DFT results

DFT-r2SCAN run on Ir3 Rh1 (Pm-3m) finished: permittivity at 633 nm (ε1) = -26, permittivity at 633 nm (ε2) = 39
r2SCAN+rVV10 run on Sb1 Sc4 Te4 (C2/m) finished: permittivity at 633 nm (ε1) = 10, permittivity at 633 nm (ε2) = 9.9